Relaxed structures from a DFT study of the aqueous cleavage of the Mo-O bond of MoO2(OH)-OMoO2OH (a cluster model of MoO3) by HF; 6 further explicit waters

They can include metastable forms and fragments. Learned potentials proposed many of the starting structures.

The reactants' complex (1 F, 15 H, 2 Mo and 13 O atoms, singlet), relaxed in B3LYP-D4 in a continuum of water:
31
pbc="F F F"
O -2.172 -1.949 1
Mo -1.178 -1.094 2.146
O -1.163 -1.965 3.632
O -1.849 0.496 2.422
O 0.584 -0.945 1.429
Mo 2.052 0.243 1.322
O 1.522 1.911 1.617
O 2.744 0.13 -0.263
O 3.247 -0.179 2.476
F 1.977 3.332 3.587
O -0.171 -1.583 -2.459
O 0.86 -2.96 -0.571
O -0.956 2.43 0.922
O 1.128 0.652 -2.383
O -1.26 1.678 -1.431
O -2.425 -0.837 -1.446
H 1.61 0.959 -3.166
H 0.024 2.331 1.135
H 1.8 2.758 2.807
H -1.099 -1.33 -2.115
H 0.268 -2.165 -1.727
H 0.844 -2.343 0.191
H 1.797 -3.164 -0.717
H -1.4 1.732 1.501
H -1.086 2.113 -0.091
H 1.796 0.533 -1.661
H 0.366 -0.717 -2.503
H -1.776 0.837 -1.427
H -0.381 1.424 -1.798
H -3.256 -1.075 -1.886
H -2.446 -1.252 -0.544

The products' complex (1 F, 15 H, 2 Mo and 13 O atoms, singlet), relaxed in B3LYP-D4 in a continuum of water:
31
pbc="F F F"
O -0.933 2.301 -0.203
Mo -2.419 1.163 0.137
O -2.412 -0.149 -1.04
O -3.888 2.058 -0.004
O -2.309 0.519 1.742
Mo 2.581 -0.226 1.448
O 2.23 -0.306 -0.263
O 2.133 1.328 2.036
O 1.64 -1.417 2.262
F 4.416 -0.536 1.768
O -0.474 -0.343 -3.054
O 0.882 -2.302 -1.571
O 0.323 3.373 1.802
O 0.889 1.354 -1.764
O -1.068 -1.925 2.11
O -1.386 -2.433 -0.334
H 0.19 1.774 -1.148
H 1.027 2.698 1.943
H -1.491 -1.034 2.114
H -1.279 -0.296 -2.492
H -0.022 -1.162 -2.754
H 1.401 -3.105 -1.732
H 1.47 -1.674 -1.085
H -0.473 2.768 0.575
H 0.792 4.187 1.559
H 1.465 0.768 -1.176
H 0.353 0.688 -2.367
H -0.107 -1.753 2.237
H -1.226 -2.287 0.694
H -0.476 -2.455 -0.792
H -1.831 -1.577 -0.648

An intermediate (1 F, 15 H, 2 Mo and 13 O atoms, singlet), relaxed in B3LYP-D4 in a continuum of water:
31
pbc="F F F"
O 0.365 -0.319 -3.055
Mo -0.448 0.484 -1.741
O -1.893 -0.408 -1.311
O -0.883 2.095 -2.225
O 0.688 0.532 -0.261
Mo 1.25 0.709 1.55
O 2.194 -0.728 1.628
O 2.378 1.966 1.372
O -0.594 -0.644 1.976
F 0.951 0.941 3.434
O -2.706 0.822 1.091
O 2.381 -2.002 -2.354
O 1.636 -2.725 -0.069
O -0.11 4.052 -0.405
O -0.936 -2.608 0.061
O -0.418 2.271 1.569
H 0.824 4.266 -0.552
H -1.456 -0.183 1.848
H 1.91 -2.023 0.587
H -2.681 0.416 0.197
H -3.638 0.911 1.34
H 2.434 -2.749 -2.971
H 1.659 -1.417 -2.697
H 0.617 -2.73 -0.072
H 1.962 -2.433 -1.024
H -0.353 3.451 -1.145
H -0.66 -1.429 1.384
H -1.481 -3.407 0.121
H -1.399 -1.975 -0.539
H -1.316 1.901 1.402
H -0.277 2.963 0.862

An intermediate (1 F, 15 H, 2 Mo and 13 O atoms, singlet), relaxed in B3LYP-D4 in a continuum of water:
31
pbc="F F F"
O 3.12 0.141 -1.456
Mo 1.445 0.286 -1.179
O 0.729 -0.829 -2.271
O 1.168 1.937 -2.095
O 1.285 -0.775 0.432
Mo 1.473 -1.077 2.261
O 2.431 -2.487 2.281
O 2.558 0.189 2.665
O -0.436 -2.287 1.867
F 0.688 -1.294 4.024
O 1.949 1.909 0.504
O -1.281 -2.72 -2.318
O -1.449 2.846 -2.016
O -0.684 0.848 -0.332
O -2.048 -1.433 -0.092
O -0.256 0.562 2.33
H -1.151 1.551 -0.84
H -0.978 -2.436 2.658
H -0.538 -2.088 -2.438
H 2.589 2.567 0.194
H 2.321 1.53 1.326
H -1.843 -2.601 -3.1
H 0.27 2.336 -2.16
H -2.033 2.678 -2.773
H -1.65 3.75 -1.726
H -1.278 0.048 -0.306
H -1.059 -1.972 1.154
H -3.003 -1.441 0.075
H -1.897 -1.964 -0.92
H -0.447 0.879 1.415
H 0.003 1.347 2.837

An intermediate (1 F, 15 H, 2 Mo and 13 O atoms, singlet), relaxed in B3LYP-D4 in a continuum of water:
31
pbc="F F F"
O 2.604 -0.985 -1.982
Mo 1.454 -1.368 -0.745
O 1.009 -3.038 -0.857
O 2.176 -1.066 0.82
O -0.113 -0.27 -0.912
Mo -2.358 -0.783 -0.397
O -4.016 -0.793 -0.012
O -2.128 -2.243 -1.229
O -1.547 -1.26 1.29
F -2.462 0.447 -1.882
O 3.127 1.741 -2.258
O -0.565 -3.709 1.334
O 0.144 2.327 1.316
O 0.661 2.226 -1.307
O 0.381 -0.004 2.38
O -2.271 1.266 0.697
H 0.179 2.834 -1.888
H -0.45 -0.477 1.979
H 0.077 0.695 -1.126
H 3.076 0.762 -2.175
H 3.838 2.008 -1.656
H 0.01 -3.639 0.539
H -1.231 -4.377 1.109
H 0.471 2.423 0.383
H 0.287 3.17 1.772
H 1.583 2.143 -1.676
H -1.21 -2.21 1.329
H 1.16 -0.432 1.898
H 0.351 0.954 2.035
H -1.418 1.708 0.935
H -2.82 1.952 0.285

An intermediate (1 F, 15 H, 2 Mo and 13 O atoms, singlet), relaxed in B3LYP-D4 in a continuum of water:
31
pbc="F F F"
O 2.539 -1.292 -1.817
Mo 1.456 -1.439 -0.473
O 1.057 -3.109 -0.229
O 2.237 -0.828 0.951
O -0.153 -0.405 -0.815
Mo -2.306 -0.863 -0.324
O -3.93 -0.776 0.154
O -2.079 -2.498 -0.689
O -1.495 -1.073 1.558
F -2.473 -0.117 -2.067
O 3.002 1.277 -2.763
O -0.533 -3.421 1.997
O 0.075 2.644 0.669
O 0.539 1.887 -1.882
O 0.308 0.524 2.445
O -2.192 1.304 0.307
H 0.002 2.274 -2.59
H -0.813 -0.382 1.904
H 0.028 0.482 -1.268
H 2.98 0.351 -2.432
H 3.709 1.709 -2.258
H 0.109 -3.455 1.248
H 0.008 -3.45 2.801
H 0.383 2.537 -0.264
H 0.004 3.596 0.835
H 1.453 1.748 -2.255
H -1.124 -2.001 1.775
H 1.092 0.054 2.086
H 0.276 1.352 1.916
H -1.353 1.824 0.466
H -2.807 1.549 1.015

An intermediate (1 F, 15 H, 2 Mo and 13 O atoms, singlet), relaxed in B3LYP-D4 in a continuum of water:
31
pbc="F F F"
O 2.31 -1.59 -1.852
Mo 1.324 -1.571 -0.427
O 0.81 -3.184 -0.052
O 2.26 -0.955 0.898
O -0.215 -0.422 -0.72
Mo -2.358 -0.669 -0.052
O -3.932 -0.425 0.527
O -2.283 -2.336 -0.322
O -1.428 -0.83 1.781
F -2.589 -0.017 -1.825
O 2.903 0.88 -2.982
O -0.614 -3.217 2.307
O 0.354 2.682 0.515
O 0.548 1.727 -2.007
O 0.559 0.667 2.417
O -2.029 1.512 0.427
H -0.034 2.097 -2.689
H -0.671 -0.177 2.028
H -0.001 0.414 -1.25
H 2.972 0.798 -3.946
H 2.803 -0.041 -2.651
H -0.035 -3.351 1.519
H -0.019 -3.239 3.072
H 0.577 2.494 -0.43
H 0.37 3.645 0.621
H 1.405 1.49 -2.456
H -1.111 -1.77 2.03
H 1.277 0.109 2.045
H 0.553 1.456 1.831
H -2.565 1.852 1.16
H -1.144 1.973 0.481

An intermediate (1 F, 15 H, 2 Mo and 13 O atoms, singlet), relaxed in B3LYP-D4 in a continuum of water:
31
pbc="F F F"
O -1.366 3.484 -0.257
Mo -0.809 1.894 0.094
O 0.927 2.023 0.261
O -1.399 1.562 1.698
O -0.502 -0.34 -0.214
Mo -1.332 -2.009 0.356
O -1.057 -2.899 -1.061
O -2.956 -1.491 0.259
O -1.309 -0.965 2.432
F -1.498 -3.491 1.564
O -2.816 1.145 -0.765
O 3.123 1.387 -1.279
O 1.294 -0.385 -2.132
O -0.485 1.654 -2.171
O 2.003 -0.059 1.794
O 0.829 -2.308 1.041
H -1.315 1.475 -2.643
H -0.51 -1.136 2.955
H 3.825 1.084 -0.683
H -3.075 0.255 -0.444
H -3.553 1.735 -0.537
H 2.412 1.724 -0.685
H 2.962 -0.037 1.653
H 0.239 -0.485 -0.871
H 1.549 -1.13 -2.694
H 0.129 0.915 -2.405
H -1.337 0.023 2.293
H 2.116 0.118 -1.893
H 1.647 0.687 1.258
H 1.309 -1.471 1.327
H 0.957 -2.959 1.749

The products' complex (1 F, 15 H, 2 Mo and 13 O atoms, singlet), relaxed in B3LYP-D4 in a continuum of water:
31
pbc="F F F"
O 3.616 -0.944 0.453
Mo 1.955 -1.428 0.49
O 1.824 -3.279 0.701
O 1.155 -0.624 1.804
O 1.169 -0.922 -1.015
Mo -2.758 -0.182 0.14
O -3.727 0.574 1.584
O -4.063 -0.737 -0.791
O -2.056 -1.591 0.819
F -2.621 1.628 -0.755
O 3.651 1.832 -0.195
O -0.676 -4.007 1.126
O -0.402 2.944 -1.539
O 1.687 1.494 -1.814
O -1.349 -0.507 -1.492
O -0.965 0.863 1.168
H 2.439 1.739 -1.157
H -3.231 0.766 2.399
H 1.45 0.537 -1.578
H 3.77 0.906 0.115
H 3.451 2.344 0.605
H 0.893 -3.626 0.892
H -0.844 -4.316 2.029
H -1.227 2.477 -1.269
H -0.295 3.671 -0.906
H 0.853 2.078 -1.649
H -1.182 -3.168 1.044
H -0.387 -0.704 -1.261
H -1.336 0.197 -2.161
H -0.607 1.678 0.784
H -0.185 0.306 1.429

The products' complex (1 F, 15 H, 2 Mo and 13 O atoms, singlet), relaxed in B3LYP-D4 in a continuum of water:
31
pbc="F F F"
O -0.708 1.625 -1.154
Mo -2.58 0.78 -0.113
O -3.126 0.379 -1.673
O -3.704 0.09 0.957
O -1.338 -0.95 -0.098
Mo 2.227 0.238 0.723
O 1.084 -1.028 1.085
O 2.696 0.141 -0.937
O 1.261 1.688 0.813
F 3.558 0.739 2.002
O -1.282 1.198 1.673
O 3.762 -1.663 0.999
O -3.013 2.625 -0.012
O 0.739 0.105 -2.874
O -0.74 -0.919 3.198
O -0.832 -2.052 -2.389
H -0.285 1.061 -1.852
H -0.464 -0.942 0.373
H 0.032 -1.102 2.62
H -1.183 0.436 2.312
H -0.356 1.484 1.48
H -1.185 -1.399 -0.996
H 3.544 -2.392 0.396
H 0.031 1.85 -0.548
H -3.166 2.997 0.874
H 1.538 0.085 -2.296
H 1.027 0.464 -3.727
H -0.364 -0.698 4.065
H -1.608 -2.062 -2.969
H 4.689 -1.448 0.806
H -0.251 -1.331 -2.735

The reactants' complex (1 F, 15 H, 2 Mo and 13 O atoms, singlet), relaxed in B3LYP-D4 in a continuum of water:
31
pbc="F F F"
O -1.495 1.548 0.824
Mo -2.174 0.087 1.542
O -2.844 0.466 3.081
O -3.423 -0.534 0.509
O -0.82 -1.226 1.716
Mo 0.995 -1.491 2.118
O 2.254 -1.168 0.795
O 1.278 -3.003 2.852
O 1.314 -0.311 3.309
F 0.415 -3.123 0.148
O 1.243 0.63 -2.035
O 0.951 2.286 1.993
O 2.644 1.338 0.157
O -2.491 -0.707 -2.052
O 0.013 -1.855 -1.839
O -1.155 1.487 -1.728
H -3.14 -0.849 -2.758
H 2.507 -0.212 0.582
H 0.232 -2.558 -0.71
H 1.828 0.948 -1.298
H -0.179 1.206 -1.882
H 0.069 2.123 1.59
H 1.059 1.542 2.616
H 2.063 1.803 0.825
H 3.514 1.766 0.182
H -2.98 -0.735 -1.193
H 1.688 0.863 -2.865
H -0.923 -1.553 -1.92
H 0.552 -1.029 -1.875
H -1.273 1.589 -0.717
H -1.721 0.674 -1.968

The reactants' complex (1 F, 15 H, 2 Mo and 13 O atoms, singlet), relaxed in B3LYP-D4 in a continuum of water:
31
pbc="F F F"
O -3.974 -1.914 -1.136
Mo -2.855 -0.659 -0.781
O -2.436 0.156 -2.255
O -3.608 0.49 0.334
O -1.314 -1.396 0.003
Mo 0.362 -1.313 0.864
O 2.387 -0.796 1.163
O 0.771 -2.962 0.931
O -0.077 -0.887 2.445
F -5.669 0.426 1.67
O 1.155 -1.373 -1.358
O 2.71 1.793 1.431
O 3.85 -1.794 -0.758
O 0.189 0.904 -2.369
O -1.704 2.18 1.379
O 0.332 0.893 0.319
H -0.774 0.747 -2.505
H 2.605 0.173 1.328
H 3.057 -1.684 -1.323
H 0.879 -0.58 -1.89
H -0.448 1.378 0.734
H 3.049 -1.16 0.494
H 2.633 2.12 2.341
H 1.802 1.834 1.062
H 4.518 -1.196 -1.13
H 0.492 1.498 -3.072
H 0.776 -2.141 -1.817
H -2.467 1.635 1.074
H -1.703 2.099 2.346
H -4.84 0.443 1.13
H 0.304 1.085 -0.651

The reactants' complex (1 F, 15 H, 2 Mo and 13 O atoms, singlet), relaxed in B3LYP-D4 in a continuum of water:
31
pbc="F F F"
O 3.566 -1.725 0.411
Mo 2.442 -1.094 -0.702
O 2.046 -2.418 -1.728
O 3.718 -0.142 -1.792
O 0.851 -1.094 0.356
Mo -0.8 -0.747 1.181
O -1.406 -2.33 1.355
O -0.327 -0.275 2.749
O -1.363 -0.711 -1.09
F -3.244 1.776 2.863
O 2.458 0.987 0.357
O -0.649 -2.993 -2.166
O -2.573 0.194 1.201
O 1.004 0.251 -2.059
O -0.993 3.247 2.362
O -0.19 1.469 0.571
H 0.069 0.046 -1.822
H -1.193 -1.611 -1.511
H -0.889 -3.76 -1.623
H 2.932 1.673 -0.138
H 1.526 1.309 0.466
H 0.323 -2.896 -2.055
H 3.389 0.394 -2.531
H -3.315 -0.265 0.776
H -2.976 1.078 2.151
H -0.485 2.159 1.238
H -2.26 -0.437 -1.338
H -0.393 3.272 3.123
H -1.815 2.826 2.694
H -0.527 1.758 -0.293
H 1.079 0.058 -3.006
